Computed values

Within PBEsol ΔSCF on r2SCAN+rVV10 geometries, an O atom (bonded to H and C, and to Hf of the surface; donating an H bond to O) of intact adsorbed iPrOH on hydroxyl-covered monoclinic HfO$_{2}$(-111) with OH densities of 2.3 nm⁻² (terminal) and 2.3 nm⁻² (bridging) (surface coverage 0.76 nm⁻²) (remark: its lab check passed, but had no case like this) is found to have an O 1s binding energy (referenced to the vacuum level of the adsorbate-free surface, calibrated to one measured line) of 537.63 eV and an O 1s chemical shift referenced to the substrate's own O 1s line of 2.29 eV.